## AuKRbP (P21/m, No. 11)
r2SCAN+D4 results
remark: doubtful: it includes the strain energy of another functional's geometry
E_f: -0.55 eV per atom

## Mo2ReS5Te (Cm, No. 8)
rev-vdW-DF2 results
E_f: -0.72 eV per atom

## AlCuPdIr (F-43m, No. 216)
N12 results
E_f: -0.51 eV per atom

## MgLuPO (R-3m, No. 166)
PBEsol+D3(BJ) results
remark: doubtful: it includes the strain energy of another functional's geometry
E_f: -2.00 eV per atom

## SnSrLi2Se4 (I-42m, No. 121)
r²SCAN results
E_f: -1.33 eV per atom

## ordered PbGe0.5Si3.5 (Imm2, No. 44)
SCAN+rVV10 results
remark: doubtful: it includes the strain energy of another functional's geometry
E_f: 0.22 eV per atom

## RuPtNi2Ge2 (P4mm)
HSE results
remark: doubtful: it includes the strain energy of another functional's geometry
E_f: -0.36 eV per atom

## WYMgBaO6 (Cm, No. 8)
HSE results
E_f: -2.65 eV per atom

## Li2RbAs (Fm-3m, No. 225)
vdW-DF3-opt1 results
E_f: -0.44 eV per atom

## PbPdF6 (R-3, No. 148)
r²SCAN results
E_f: -1.92 eV per atom

## Sn2AgCu2 (P-3m1, No. 164)
HSE results
E_f: 0.05 eV per atom

## Al2PbMn (I4/mmm, No. 139)
HSE results
E_f: 0.19 eV per atom